Crystal, Space group, Case, Theory, Remark, Result
Ti2Mo3, C2/m, "(100) face, slab thickness = 12.7 Å", DFT (PBEsol), -, "near-Fermi-level density of states (DOS, window half-width ≈ 0.2 eV) 1.157 states/eV per atom"
SiSnBi, Cm, -, MS-B86bl, doubtful, "near-Fermi-level density of states (DOS, window half-width ≈ 0.4 eV) 0.483 states/eV per atom"
kesterite Cu2ZnGeTe4, -, "substitutional Co impurity at the Zn site (Co_{Zn}), 1 of 4 replaced", DFT (PBEsol), "doubtful: the moment doesn't fit the electron count, so bands are partly filled on this k-mesh", total spin moment per cell 1.595 μB; largest local spin magnetic moment μ_spin 1.171 μB
CaCuW2O8, P-1, "substitutional F impurity at the O site (F_{O}) (site 4 of 4), 1 of 32 replaced", r²SCAN+D3(BJ), doubtful: it includes the strain energy of another functional's geometry, substitution energy -1.2 eV
Sr3MgP, Pm-3m, "substitutional Sb impurity at the P site (Sb_{P}), 1 of 8 replaced", DFT (PBEsol), -, "near-Fermi-level density of states (DOS, window half-width ≈ 0.4 eV) 0.913 states/eV per atom"
Co2Ge, P4/nmm, "(001) face, slab thickness = 17.5 Å", hybrid DFT (HSE06), doubtful: it includes the strain energy of another functional's geometry, surface formation energy 1.2 J/m2
MnNiF6, R-3, "(11-20) face, slab thickness = 12.4 Å", DFT (PBEsol), -, electron affinity χ 7.9 eV
Zr2PdCu3In2, P-4m2, "neutral Pd vacancy (V_{Pd}), cell size N_atoms = 32", DFT (PBEsol), -, "near-Fermi-level density of states (DOS, window half-width ≈ 0.4 eV) 0.313 states/eV per atom"
Mg5Cu, -, "(10-10) film, ~9 Å slab cut parallel to the {11-20} planes of the hexagonal parent structure", sX-LDA, -, "near-Fermi-level density of states (DOS, window half-width ≈ 0.2 eV) 0.448 states/eV per atom"
Yb7Au3, P63mc, "neutral interstitial Yb (Yb_{i}), cell size N_atoms = 40", r²SCAN+rVV10, "doubtful: the average over energy may be far from the value at the Fermi level itself, and can even change the other way", "near-Fermi-level density of states (DOS, window half-width ≈ 0.4 eV) 5.735 states/eV per atom"
Li2Tl, Cmcm, "substitutional Ag impurity at the Tl site (Ag_{Tl}), 1 of 12 replaced", hybrid DFT (HSE06), -, "near-Fermi-level density of states (DOS, window half-width ≈ 0.4 eV) 0.258 states/eV per atom"
Mg4AgCu, I422, -, r²SCAN+rVV10, -, "near-Fermi-level density of states (DOS, window half-width ≈ 0.2 eV) 0.310 states/eV per atom"
In2GaSb3, P21, "substitutional Cd impurity at the Ga site (Cd_{Ga}), 1 of 4 replaced", DFT (PBEsol), -, substitution energy 0.5 eV
Zr2Ni2In, Cmmm, -, SevenNet-l3i5 (machine-learned potential), -, softest optical mode frequency at q = 0 (negative if unstable) 77.04 cm^-1
anti-rutile Ti2N, -, "neutral N vacancy (V_{N}), cell size N_atoms = 24", revTPSS, -, "near-Fermi-level density of states (DOS, window half-width ≈ 0.4 eV) 0.610 states/eV per atom"
AgBGeO4, I-4, "(100) face, slab thickness = 4.9 Å", hybrid DFT (HSE06), -, electron affinity χ 2.6 eV
Y2RhSi3, P63/mmc, "substitutional Ca impurity at the Y site (Ca_{Y}) (next to 12 Si), 1 of 8 replaced", r²SCAN+D3(BJ)-ATM, -, "near-Fermi-level density of states (DOS, window half-width ≈ 0.4 eV) 0.303 states/eV per atom"
Ti3Se5, P-1, "neutral Ti vacancy (V_{Ti}) (site 3 of 4), cell size N_atoms = 32", HISS, -, "near-Fermi-level density of states (DOS, window half-width ≈ 0.4 eV) 0.304 states/eV per atom"
brownmillerite-type Ca2Al2O5, -, "substitutional Na impurity at the Ca site (Na_{Ca}), 1 of 8 replaced", DFT (PBEsol), "doubtful: the moment doesn't fit the electron count, so bands are partly filled on this k-mesh", total spin moment per cell 0.778 μB; largest local spin magnetic moment μ_spin 0.102 μB
La5GaSe4, I4/m, -, N12, doubtful: it includes the strain energy of another functional's geometry, formation energy per atom -1.6 eV/atom
Hf2B3, Cmcm, "(100) face, slab thickness = 5.2 Å", HSEsol, -, E_vac − E_F 4.7 eV
CuTi2O5, C2/c, "neutral Cu vacancy, 32-atom cell, from the pure elements", DFT (r2SCAN), -, formation enthalpy 2.8 eV
Y8Ir6CuAu, I4/mmm, -, DFT (LDA), -, "near-Fermi-level density of states (DOS, window half-width ≈ 0.4 eV) 0.518 states/eV per atom"
Hf2InN, R3m, "(11-20) face, slab thickness = 9.6 Å", hybrid DFT (HSE06), doubtful: it includes the strain energy of another functional's geometry, surface formation energy 1.8 J/m2